1. Zr2SnHfO8 (I-42m), on the lattice of Zr2SnGeO8: MACE-MPA-0 (machine-learned potential) elastic stiffness constant C11 471.3 GPa, elastic stiffness constant C12 157.9 GPa, elastic stiffness constant C13 117.4 GPa, elastic stiffness constant C33 321.0 GPa, elastic stiffness constant C44 34.20 GPa
2. Ca3HfCAs2 (P-6m2): MACE-MPA-0 (machine-learned potential) elastic stiffness constant C11 -176.4 GPa, elastic stiffness constant C12 277.8 GPa, elastic stiffness constant C13 49.32 GPa, elastic stiffness constant C33 60.19 GPa, elastic stiffness constant C44 21.27 GPa
3. PbZnTe2 (P-4m2): DFT-PBEsol (remark: doubtful: the cell is unstable against strain in DFT) elastic stiffness constant C11 46.82 GPa, elastic stiffness constant C12 21.19 GPa, elastic stiffness constant C13 34.49 GPa, elastic stiffness constant C33 62.84 GPa, elastic stiffness constant C44 -19.30 GPa
4. Al2O2Se (I4/mmm): DFT (LDA) (remark: doubtful: the cell is unstable against strain in DFT) elastic stiffness constant C11 252.1 GPa, elastic stiffness constant C12 162.6 GPa, elastic stiffness constant C13 40.74 GPa, elastic stiffness constant C33 199.9 GPa, elastic stiffness constant C44 -33.21 GPa
5. Li4NBr (P-43m): revPBE (remark: doubtful: the cell is unstable against strain in DFT) elastic stiffness constant C11 13.34 GPa, elastic stiffness constant C12 17.33 GPa, elastic stiffness constant C44 8.39 GPa
6. LiAg (Pm-3m), on the lattice of ScAg: CHGNet 0.3.0 (machine-learned potential) elastic stiffness constant C11 2.67 GPa, elastic stiffness constant C12 10.15 GPa, elastic stiffness constant C44 9.15 GPa
7. ZnSnO2 (P4mm): PBE+D3(BJ) (remark: doubtful: the cell is unstable against strain in DFT) elastic stiffness constant C11 90.73 GPa, elastic stiffness constant C12 83.93 GPa, elastic stiffness constant C13 9.59 GPa, elastic stiffness constant C33 20.30 GPa, elastic stiffness constant C44 -5.14 GPa
8. KLiCu2Te2 (P-3m1): PET-OMAD-S (machine-learned potential) elastic stiffness constant C11 82.62 GPa, elastic stiffness constant C12 30.52 GPa, elastic stiffness constant C13 14.20 GPa, elastic stiffness constant C33 48.09 GPa, elastic stiffness constant C44 6.99 GPa
9. Bi3AlN4 (P-43m): DFT-PBE (remark: doubtful: the cell is unstable against strain in DFT) elastic stiffness constant C11 112.6 GPa, elastic stiffness constant C12 94.96 GPa, elastic stiffness constant C44 -80.37 GPa
10. CoRu (Pm-3m): DFT-PBE (remark: doubtful: the cell is unstable against strain in DFT) elastic stiffness constant C11 166.0 GPa, elastic stiffness constant C12 281.0 GPa, elastic stiffness constant C44 165.8 GPa
11. face-centered cubic caesium: PET-OMat-S (machine-learned potential) elastic stiffness constant C11 1.03 GPa, elastic stiffness constant C12 2.33 GPa, elastic stiffness constant C44 0.31 GPa
12. CuInSn (I4mm): PET-OMat-S (machine-learned potential) elastic stiffness constant C11 83.53 GPa, elastic stiffness constant C12 39.23 GPa, elastic stiffness constant C13 33.03 GPa, elastic stiffness constant C33 74.51 GPa, elastic stiffness constant C44 -4.80 GPa